{"formula": "Fe₆OF₁₁", "sg": "Cm", "xc": "r2SCAN+U", "mean atomic volume [Å3/atom]": 12.0}
{"formula": "NpSn₃", "sg": "Pm3̄m", "xc": "r²SCAN", "g(E_F) [per eV per atom]": 0.60}